| Formula | Symmetry | Case | Theory | Remark | Result |
|---|---|---|---|---|---|
| reaction Ta(N(CH3)2)* → Ta(CH3NCH2)* + H* on Al-terminated Al3Ta(110) | - | - | RPBE//rev-vdW-DF2 | the barrier may be too low, as DFT didn't follow the whole path | energy barrier for the surface reaction from the adsorbed initial state 0.87 eV |
| Pd segregated to the coincidence interface between Mo(001) and TiN(001) | - | one solute atom per 0.79 nm², with TiN strained -0.7% and -0.7% to fit a 8:9 surface-cell match at 45° rotation | DFT (PBEsol) | the same calculation in r2SCAN missed its lab check; an idealized interface, with no sites tried inside the TiN | Rice-Wang embrittlement energy per solute atom, signed negative for embrittlers and positive for cohesion enhancers, solute ending up on the Mo fracture surface 0.60 eV |
| clean Ru(0001) vs. amorphous HfO<sub>2</sub> with 6.7 OH/nm² | - | initial uptake of tetrakis(dimethylamido)hafnium after the inhibitor methoxytrimethylsilane (100 Pa; a full layer wherever it stays), under 10 Pa of precursor | transition-state theory on r²SCAN+rVV10 (no better than guessing on published processes) | this method missed its lab check on sticking probabilities; first steps on ideal surfaces, not a film's selectivity; one patch of a glass that a learned potential made; the limits are for a further step that takes 1 s or no time; this approach missed its lab check on selectivity; uptake on HfO2 is rough; uptake on Ru(0001) is rough | lower bound on log10 of the ratio of uptake rates, Ru(0001) to HfO<sub>2</sub>, at 150 °C -6.6; lower bound on log10 of the ratio of uptake rates, Ru(0001) to HfO<sub>2</sub>, at 250 °C -5.2; upper estimate of log10 of the uptake rate on Ru(0001) relative to HfO<sub>2</sub> at 150 °C 6.3; upper estimate of log10 of the uptake rate on Ru(0001) relative to HfO<sub>2</sub> at 250 °C 5.4 |
| unsupported 8-cation-layer (101) slab cleaved from ferroelectric o-HfO<sub>2</sub> (Pca21) | - | polar direction c, 36 Å² surface cell with 2 H⁺ attached to the negative face and 2 OH⁻ to the positive face | r²SCAN+rVV10 | not checked against measurements | d_1,2 (cation layers numbered from the P+ surface) 1.690 angstrom; d_2,3 (cation layers numbered from the P+ surface) 1.891 angstrom; d_3,4 (cation layers numbered from the P+ surface) 1.695 angstrom; d_4,5 (cation layers numbered from the P+ surface) 1.851 angstrom; d_5,6 (cation layers numbered from the P+ surface) 1.695 angstrom; d_6,7 (cation layers numbered from the P+ surface) 1.891 angstrom |
| H-covered Si(001)-2×1, strained by −3.0% in its plane | - | reaction H* + H* → H2(g) (recombinative desorption) at the two atoms of one dimer (Si-H and Si-H), 2.22 nm² cell | RPBE//r²SCAN+rVV10 | r2SCAN+rVV10 missed its lab check on barriers | activation barrier 2.53 eV; energy barrier of the reverse surface reaction, from adsorbed products 0.72 eV |
| bixbyite In2O3 | Ia-3 | Ge on In's site next to interstitial F, charge +1, spin 1/2, on the In site with 6 O at a mean 2.18 Å, about C1 symmetry, nucleus: F with 2 In at 2.10 to 2.14 Å and 1 O at 2.34 Å, part of the defect, 2.34 Å from the atom with the most spin | HSE06 hybrid DFT | a lower, rearranged state exists; in a test radical the isotropic part was over 25% off the all-electron value | ¹⁹F principal hyperfine coupling constant (smallest in magnitude) -15.8 MHz; intermediate-magnitude principal value of the ¹⁹F hyperfine tensor -16.9 MHz; principal fluorine-19 hyperfine coupling of greatest magnitude 282 MHz; core contribution to the ¹⁹F Fermi-contact hyperfine coupling -68.1 MHz |
| interstitially incorporated O<sub>2</sub> molecule in amorphous gallium-zinc oxide (Ga:Zn molar ratio of 5:1) | - | next to a void, where at charge 0 it settles as triplet-state O<sub>2</sub>, both O atoms lacking metal bonds, Fermi level at the bottom of the conduction band, O<sub>2</sub> gas as the reference state | r2SCAN meta-GGA | a learned potential made the glass; not checked against measurements, and a related check on crystals missed; without dispersion; one site in one model | formation energy of the defect in the 0 charge state 0.64 eV; formation energy of the defect in the -1 charge state -0.04 eV; formation energy of the defect in the -2 charge state -0.75 eV |
| clean Ir(111) | - | O atom (in OH; bonded to H, and to 2 Ir of the surface) of the adsorbed product of the step H2O → OH* + H* (H2O dissociates at a bond to H), surface coverage 0.98 nm⁻² | RPBE ΔSCF on r²SCAN+rVV10 geometries | not checked against measurements; the product may have lower forms | O 1s CLS relative to O coordinated to 2 H in an isolated H<sub>2</sub>O molecule, with the pre-adsorption surface work function added -3.84 eV |
| β-Si3N4(0001) with 6.0 NH2 and 6.0 NH per nm² | - | band of the bend of NH bonded to two Si (the lower in wavenumber of 2 such; one mode per cell) at the reacting site after the step N-H* + SiH2I2 → N-SiH2I* + HI, 1.5 nm² cell | DFT (PBEsol) | not checked against measurements; the product may have lower forms; rough, from few k-points | infrared band strength per cell, summed over the two in-plane axes 200 km/mol |
| the gas-phase dissociative electron attachment e⁻ + RhMeF → RhF + CH3⁻ | - | - | ωB97M-V//ωB97X-D3(BJ) | not checked against measurements | 0 K thermochemical threshold energy 2.04 eV |
| reaction Ni(iPr-amd)2* → Ni(CH3CH(CH3)NC(CH3)NC(CH3)CH3)(iPr-amd)* + H* on Al/Ni-terminated NiAl(110) precovered with 12.2 Al per nm² | - | 1.64 nm² cell, iPr-amd: N,N'-diisopropylacetamidinate | RPBE//rev-vdW-DF2 | the surface itself rearranges; the clean surface was searched harder than the layer | ΔΔE_TS (covered − clean, each vs. gas phase) -1.99 eV |
| gas-phase ligand exchange Ti(N(CH3)2)4 + AlH3 → TiH(N(CH3)2)3 + AlH2(N(CH3)2) | - | - | ωB97X-D3(BJ) | - | ΔS<sub>rxn</sub> at 298 K and 1 bar 11.9 J/(mol K); ΔZPE_rxn 7.7 kJ/mol |